DFT results

Q: What does r2SCAN give for Pb(IO₃)₂ (P2₁/c)?
A: The hull distance is 0.0 meV atom⁻¹, the energy of cohesion is 3.09 eV/atom, the calculated density is 6.29 g/cm3 and the ΔHf (incl. SOC) is -0.545 eV/atom.
In experiments on Pb(IO3)2 (phase not stated), the density is 6.5 g/cm³ and the formation enthalpy is -489 kJ/mol.